Simulation summary

When Nb3V3Ir2 (space group R32) is calculated with DFT (r2SCAN), the imaginary dielectric function ε_2 (interband only) at 0.5 eV is 79, the imaginary dielectric function ε_2 (interband only) at 0.75 eV is 87, the imaginary dielectric function ε_2 (interband only) at 1 eV is 57, the imaginary dielectric function ε_2 (interband only) at 1.25 eV is 45, the imaginary dielectric function ε_2 (interband only) at 1.5 eV is 49 and the imaginary dielectric function ε_2 (interband only) at 2 eV is 40.